First-principles data

1. the reaction CHCHCH* → C2H2* + CH* on Si-terminated PtSi(011) (axes b < a < c): rev-vdW-DF2 (remark: the surface itself rearranges) C-C distance in the transition state (breaking bond) 2.17 Å, magnitude of the transition state's imaginary frequency (rigid slab) 265 cm-1, net Bader charge on the adsorbate in the transition state -1.90 e, zero-point correction to the forward barrier -0.10 eV
2. a-SiO2 (4.1 OH/nm²), tris(acetylacetonato)iridium adsorbed on a full inhibitor layer of (dimethylamino)trimethylsilane (bound by SiMe3(NMe2) + H* → SiC3H9* + C2H7N; 2.8 per nm²), less one molecule per cell,, 1.45 nm² supercell, gas pressure 10 Pa: transition-state theory on r2SCAN+rVV10 (remark: not checked against measurements; one patch of a glass that a learned potential made; the slab has a lower form; with estimated vibrations) log10 of the equilibrium fractional coverage by the intact molecule, ignoring reactions (250 °C) -8.3
3. clean Si(001)-2x1, reaction PH3(g) → PH2* + H* (dissociative adsorption) at the two atoms of one dimer (bare Ge and bare Ge), lateral cell area of 2.36 nm²: RPBE//r2SCAN+rVV10 (remark: not checked against measurements) reaction energy (from the separated reactants to the product) -0.93 eV
4. isolated Al⁰–Y⁰ atom pair, different orbitals for different spins, lowest state found: scalar-relativistic r2SCAN net number of unpaired spins (0.5 Å apart) 2, net number of unpaired spins (0.6 Å apart) 0.00, net number of unpaired spins (0.7 Å apart) 0.00, net number of unpaired spins (0.8 Å apart) 0.00, net number of unpaired spins (0.9 Å apart) 4, net number of unpaired spins (1 Å apart) 4